Task: estimate the r2SCAN with semicore states result for an O atom (bonded to 2 In and 1 Ga at 1.83 to 2.13 Å) (the higher in coupling of 2 such) in amorphous InGaZnO4 of low density (5.53 g/cm³) (defect-free, quenched sample 6) (remark: such values missed their lab check; a learned potential made the glass).
Answer: oxygen-17 quadrupolar coupling C_Q 5.00 MHz